| Crystal | Space group | Case | Functional | Remark | Result |
|---|---|---|---|---|---|
| Bi3SbTe6 | R-3m | Cr_i center, ordered alloy | hybrid DFT (HSE06) | - | shortest Cr–Te separation, defect charge +2 2.83 angstrom; shortest Cr–Te separation, defect charge +1 2.89 angstrom |
| Cr substituting for W in free-standing monolayer 2H-WTe2 | - | - | hybrid DFT (HSE06) | such sites, shapes and spins missed their lab check | distance from Cr to the nearest Te atom, charge state q = -2 2.67 angstrom; atomic charge of Cr by Bader partitioning, total charge -2 0.89 e |